First-principles data

ScAl6GaAs8 (space group P3m1)
functional: DD-r²SCANH
calculated band gap: 1.7 eV